Computed values

[PET-OMat-S (machine-learned potential)] orthorhombic Sc₈Mn₃SnN₂ (Amm2): softest optical mode frequency at q = 0 (negative if unstable) = -91.05 cm-1
[SevenNet-0 (machine-learned potential)] tetragonal CrZrNbN₃ (I4mm): softest optical mode frequency at q = 0 (negative if unstable) = 72.70 cm-1